crystal	case	method	remark	removal energy (at the easiest site found, with any ligands taken from the surface) [eV]
initially clean InP(110) after adsorption of 8.2 Br atoms per nm²	removal of one surface atom as InBr(g), 1.47 nm² surface cell	rev-vdW-DF2//r2SCAN+rVV10	not checked against measurements; a rebuilt layer, which a real surface needn't reach; an upper bound	2.37